- hexagonal La2O3 (space group P-3m1, No. 164), Sb at the La position, in its lowest form at each charge: r2SCAN (remark: not checked against measurements) transition level above valence band (0/-2) 3.35 eV, pressure coefficient of the transition level's height above the valence band (0/-2) 59 meV/GPa, pressure coefficient of the transition level's depth below the conduction band (0/-2) -57 meV/GPa
- an extra Sn atom in hydrogenated amorphous silicon carbonitride (SiCN:H) with 39% H, mean over cells' lowest sites: r2SCAN+rVV10 on r2SCAN geometries (remark: not checked against measurements; the glass is a bond-switching model) transition level above valence band (+2/0) 0.90 eV
- α-AlF3, H interstitial: DD-RSH-CAM (remark: the host's gap may be too wide; this method missed its lab check) transition level above valence band (+1/0) 9.88 eV, transition level below conduction band (+1/0) 5.64 eV, transition level above valence band (0/-1) 11.54 eV, transition level below conduction band (0/-1) 3.98 eV
- beta-Ga2O3, Re at the Ga position, on the 4i site with 6 O neighbours at a mean 2.00 Å: HSE06 (remark: spin-orbit coupling matters here, and is left out; less sure for a partly filled d or f shell; the carriers may be the host's own; a charge may not be stable; the host's gap may be too narrow) transition level above valence band (+4/+3) 0.34 eV, transition level below conduction band (+4/+3) 3.88 eV
- InSb, B interstitial: r2SCAN+rVV10 with HSE06 band edges + a hydrogenic model with r2SCAN's band mass (remark: an unsure finite-size correction; a lower state may be missing; spin-orbit coupling matters here, and is left out; this method missed its lab check) transition level above valence band (+1/0) 0.36 eV, transition level below conduction band (+1/0) 0.00 eV
- InP, Te at the P position: r2SCAN+rVV10 with HSE06 band edges + a hydrogenic model with r2SCAN's band mass (remark: this method missed its lab check) transition level above valence band (+1/0) 1.41 eV, transition level below conduction band (+1/0) 0.01 eV [experimental value: InP (F-43m): defect level below the conduction band 8 meV, or 0.008 eV (for Te, donor), defect level below the conduction band 7 meV (for Te, donor)]
- zinc-blende SiC, Ag at the Si position: HSE06 (remark: less sure for a partly filled d or f shell; a charge may not be stable) transition level above valence band (-1/-2) 2.09 eV, transition level below conduction band (-1/-2) 0.14 eV
- monoclinic InGaZnO4 (space group P2/m, No. 10), Se at the O position, with its cations ordered, on the O site with 2 Ga + 2 Zn neighbours at a mean 2.03 Å, net spin 0 μB at charge +2 and 1 μB at charge +1: HSE06 (remark: one charge is never the lowest (negative U)) transition level above valence band (+2/+1) 1.38 eV, transition level below conduction band (+2/+1) 1.63 eV
- β-Si3N4, Zr at the Si position: HSE06 (remark: less sure for a partly filled d or f shell; the host's gap may be too narrow) transition level above valence band (0/-1) 4.48 eV, transition level below conduction band (0/-1) 1.29 eV, transition level above valence band (-1/-2) 5.10 eV, transition level below conduction band (-1/-2) 0.67 eV
- wurtzite GaN (space group P63mc), As on N's site next to a vacancy of Ga, net spin 0 μB at charge -1 and 1 μB at charge -2: HSE06 (remark: the same atoms are lower as another defect; one charge is never the lowest (negative U)) transition level above valence band (-1/-2) 2.50 eV, transition level below conduction band (-1/-2) 0.71 eV
- monoclinic GaAl7N8 (space group Cm, No. 8), Ru at the Al position, an ordered alloy, on the 4b site with 4 N neighbours at a mean 1.89 Å: r2SCAN with HSE06 band edges (remark: less sure for a partly filled d or f shell; the host's gap may be too narrow) transition level above valence band (+2/+1) 1.04 eV, transition level below conduction band (+2/+1) 4.19 eV, transition level above valence band (+1/0) 2.88 eV, transition level below conduction band (+1/0) 2.35 eV, transition level above valence band (0/-1) 3.59 eV, transition level below conduction band (0/-1) 1.64 eV
- interstitial O in amorphous Ga-Zn oxide (Ga:Zn = 2:1), at a site where it rests at charge 0 as a peroxide ion, with O bonded to Ga at 1.94 Å, Ga at 1.96 Å, and O bonded to Ga at 1.89 Å, Zn at 2.33 Å: HSE06 (remark: a learned potential made the glass; not checked against measurements, and a related check on crystals missed; one site in one model) transition level above valence band (0/-2) 1.19 eV
- titanium interstitial embedded in the layer of an unsupported 2H-MoS2 monolayer: HSE06 (remark: such values missed their lab check) transition level above valence band (-1/-2) 2.61 eV, transition level below conduction band (-1/-2) -0.38 eV, transition level relative to the vacuum level (-1/-2) -3.77 eV
- interstitial vanadium inside the layer in free-standing monolayer 2H-WS2: r2SCAN+rVV10 (remark: the same atoms are lower as another defect; such values missed their lab check) transition level above valence band (+1/0) 0.20 eV, transition level below conduction band (+1/0) 1.78 eV, transition level relative to the vacuum level (+1/0) -5.76 eV, transition level above valence band (0/-1) 1.15 eV, transition level below conduction band (0/-1) 0.83 eV, transition level relative to the vacuum level (0/-1) -4.81 eV
- rutile MgF2, C interstitial: HSE06 (remark: a lower state may be missing; the host's gap may be too narrow; this method missed its lab check) transition level above valence band (+4/+2) 2.26 eV, transition level below conduction band (+4/+2) 7.21 eV, transition level above valence band (+2/0) 4.87 eV, transition level below conduction band (+2/0) 4.60 eV, transition level above valence band (0/-1) 7.11 eV, transition level below conduction band (0/-1) 2.36 eV
- rutile TiO2 (space group P42/mnm), Pb on Ti's site: r2SCAN with HSE06 band edges (remark: spin-orbit coupling matters here, and is left out; the host's gap is unsure; the carriers probably lie mostly on the host's atoms) transition level above valence band (0/-2) 2.59 eV, transition level below conduction band (0/-2) 0.79 eV
- B-Ta2O5 (space group C2/c, No. 15), Rh at the Ta position: DD-RSH-CAM (remark: less sure for a partly filled d or f shell) transition level above valence band (-2/-3) 4.70 eV, transition level below conduction band (-2/-3) 0.96 eV
- sinoite (Si2ON2), Sb at the Si position: G0W0@r2SCAN + r2SCAN relaxation energies (remark: a charge may not be stable; an unsure finite-size correction; the carriers may be the host's own; the host's gap may be too narrow; not converged with the cell's size; not checked against measurements) transition level above valence band (-3/-4) 7.08 eV
- AlAs, Li interstitial: r2SCAN with HSE06 band edges + a hydrogenic model with r2SCAN's band mass (remark: a lower state may be missing) transition level above valence band (+1/0) 2.05 eV, transition level below conduction band (+1/0) 0.04 eV
- CuAu-ordered GaAlAs2 (space group P-4m2), interstitial Ru, an ordered alloy: r2SCAN with HSE06 band edges (remark: a lower state may be missing; less sure for a partly filled d or f shell; a charge may not be stable) transition level above valence band (0/-2) 1.85 eV, transition level below conduction band (0/-2) 0.00 eV
- vanadium on W's site in free-standing monolayer WSe2 (2H) under 2% biaxial compression: rev-vdW-DF2 (remark: such values missed their lab check) transition level above valence band (0/-1) 0.47 eV, transition level below conduction band (0/-1) 1.08 eV, transition level relative to the vacuum level (0/-1) -4.77 eV
- OH_Se in free-standing monolayer 1T-ZrSe2: r2SCAN+rVV10 (remark: a shallow level, mostly set by the cell's size; depends on the cell's size; one charge is never the lowest in HSE06 (negative U); such values missed their lab check) transition level above valence band (+1/0) 0.69 eV, transition level below conduction band (+1/0) 0.15 eV, transition level relative to the vacuum level (+1/0) -5.30 eV
- tetragonal ZrO2, Ce at the Zr position: G0W0@r2SCAN + r2SCAN relaxation energies (remark: less sure for a partly filled d or f shell; the host's gap may be too narrow; not converged with the cell's size; not checked against measurements) transition level above valence band (0/-1) 3.69 eV
- orthorhombic HfZrO4 (space group Cmmm, No. 65), As at the O position, on the 4g site with 1 Hf + 2 Zr neighbours at a mean 2.10 Å: G0W0@r2SCAN + r2SCAN relaxation energies (remark: an unsure finite-size correction; the host's gap may be too narrow; not converged with the cell's size; not checked against measurements) transition level above valence band (+5/+3) 2.75 eV
- an adatom of Cl on free-standing monolayer PdS2 (pentagonal): HSE06 (remark: such values missed their lab check) transition level above valence band (+1/0) 0.37 eV, transition level below conduction band (+1/0) 1.81 eV, transition level relative to the vacuum level (+1/0) -5.83 eV, transition level above valence band (0/-1) 1.71 eV, transition level below conduction band (0/-1) 0.48 eV, transition level relative to the vacuum level (0/-1) -4.50 eV
- an adatom of F on free-standing monolayer 2H-MoTe2: dielectric-dependent range-separated hybrid r2SCAN (remark: such values missed their lab check) transition level above valence band (+1/0) 0.61 eV, transition level below conduction band (+1/0) 1.30 eV, transition level relative to the vacuum level (+1/0) -4.79 eV, transition level above valence band (0/-1) 0.84 eV, transition level below conduction band (0/-1) 1.06 eV, transition level relative to the vacuum level (0/-1) -4.56 eV
- MgO, Sn at the Mg position: r2SCAN with HSE06 band edges (remark: an unsure finite-size correction; the host's gap may be too narrow) transition level above valence band (+2/0) 4.46 eV, transition level below conduction band (+2/0) 2.08 eV
- m-HfO2, Ti–O complex (Ti_Hf–O_i), in its lowest form at each charge: HSE06 (remark: not checked against measurements) transition level above valence band (+1/0) 1.24 eV, pressure coefficient of the transition level's height above the valence band (+1/0) -31 meV/GPa, pressure coefficient of the transition level's depth below the conduction band (+1/0) 31 meV/GPa
- GeSi3 (space group P-4m2), Au on Si's site, an ordered alloy, on the 2g site with 2 Si + 2 Ge neighbours at a mean 2.38 Å: DD-RSH-CAM (remark: spin-orbit coupling matters here, and is left out; less sure for a partly filled d or f shell; this method missed its lab check) transition level above valence band (+1/0) 0.21 eV, transition level below conduction band (+1/0) 0.68 eV, transition level above valence band (0/-1) 0.58 eV, transition level below conduction band (0/-1) 0.32 eV
- Ag_Se in free-standing monolayer 2H-MoSe2: HSE06 (remark: such values missed their lab check) transition level above valence band (+1/0) 0.62 eV, transition level below conduction band (+1/0) 1.36 eV, transition level relative to the vacuum level (+1/0) -5.10 eV, transition level above valence band (0/-1) 1.44 eV, transition level below conduction band (0/-1) 0.54 eV, transition level relative to the vacuum level (0/-1) -4.28 eV
- rhombohedral BaTiO3 (space group R3m, No. 160), C at the Ba position: DD-RSH-CAM (remark: not converged with the cell's size) transition level above valence band (+2/+1) 3.75 eV, transition level below conduction band (+2/+1) 1.55 eV, transition level above valence band (+1/0) 4.92 eV, transition level below conduction band (+1/0) 0.38 eV
- Ge, substitutional As impurity: DD-RSH-CAM + a hydrogenic model with r2SCAN's band mass (remark: an unsure finite-size correction; spin-orbit coupling matters here, and is left out; too shallow, from the light mass at Γ; not converged with the cell's size; this method missed its lab check) transition level above valence band (+1/0) 0.71 eV, transition level below conduction band (+1/0) 0.00 eV [experimental value: Ge (Fd-3m): defect level below the conduction band 0.013 eV (for As, donor, substitutional); Ge (diamond, Fd-3m): defect level below the conduction band 0.013 eV (for As, donor)]